crystal, symmetry, theory, average QTAIM atomic volume of Hf [Å^3], average QTAIM atomic volume of V [Å^3], average QTAIM atomic volume of Rh [Å^3], average QTAIM atomic volume of Zn [Å^3]
HfVRh4Zn2, P4/mmm, r²SCAN, 12.0, 9.4, 17.5, 11.3